Calculated properties

With Boltzmann transport at a constant relaxation time (r²SCAN's bands fitted to HSE06's, with spin-orbit coupling), we obtain for Sc4O4Se3 (space group Amm2) a conductivity effective mass m*$_{c}$ at 600 K for a hole concentration of 10²¹ cm⁻³ of 0.26 mₑ, a thermoelectric power for 10²¹ holes/cm³ at 600 K assuming a constant relaxation time of 72 μV K⁻¹, an n-type power factor anisotropy at 600 K (best-axis peak over worst-axis value at the same doping) of 346.8, a p-type PF_best/PF_worst at 600 K and the optimal doping for the best axis of 77.6, a N$_{v}$*K* (n-type, n = 10²¹ cm⁻³, T = 600 K) of 4.4 and a Fermi surface complexity factor at a hole concentration of 10²¹ cm⁻³ and 600 K of 10.5. Calculations on orthorhombic strontium peroxide (SrO$_{2}$) (space group No. 33) with Boltzmann transport at a constant relaxation time (r²SCAN's bands fitted to HSE06's, with spin-orbit coupling) yield a conductivity effective mass m*$_{c}$ at 600 K for a hole concentration of 10²¹ cm⁻³ of 6.87 mₑ, a thermoelectric power for 10²¹ holes/cm³ at 600 K assuming a constant relaxation time of 240 μV K⁻¹, an n-type power factor anisotropy at 600 K (best-axis peak over worst-axis value at the same doping) of 32.3, a p-type PF_best/PF_worst at 600 K and the optimal doping for the best axis of 8.1, a N$_{v}$*K* (n-type, n = 10²¹ cm⁻³, T = 600 K) of 5.0 and a Fermi surface complexity factor at a hole concentration of 10²¹ cm⁻³ and 600 K of 1.0. Calculations on triclinic Ni$_{3}$Co$_{2}$Ti$_{4}$ScLi$_{3}$Ge$_{5}$ (space group No. 1) with Boltzmann transport at a constant relaxation time (r²SCAN's bands fitted to HSE06's, with spin-orbit coupling) yield a conductivity effective mass m*$_{c}$ at 600 K for a hole concentration of 10²¹ cm⁻³ of 1.78 mₑ, a thermoelectric power for 10²¹ holes/cm³ at 600 K assuming a constant relaxation time of 178 μV K⁻¹, an n-type power factor anisotropy at 600 K (best-axis peak over worst-axis value at the same doping) of 2.1, a p-type PF_best/PF_worst at 600 K and the optimal doping for the best axis of 1.3, a N$_{v}$*K* (n-type, n = 10²¹ cm⁻³, T = 600 K) of 1.2 and a Fermi surface complexity factor at a hole concentration of 10²¹ cm⁻³ and 600 K of 3.3. With Boltzmann transport at a constant relaxation time (r²SCAN's bands fitted to HSE06's, with spin-orbit coupling), we obtain for monoclinic TaAgCa$_{2}$O$_{6}$ (space group No. 11) a conductivity effective mass m*$_{c}$ at 600 K for a hole concentration of 10²¹ cm⁻³ of 2.60 mₑ, a thermoelectric power for 10²¹ holes/cm³ at 600 K assuming a constant relaxation time of 193 μV K⁻¹, an n-type power factor anisotropy at 600 K (best-axis peak over worst-axis value at the same doping) of 384.4, a p-type PF_best/PF_worst at 600 K and the optimal doping for the best axis of 13.3, a N$_{v}$*K* (n-type, n = 10²¹ cm⁻³, T = 600 K) of 1.3 and a Fermi surface complexity factor at a hole concentration of 10²¹ cm⁻³ and 600 K of 2.3.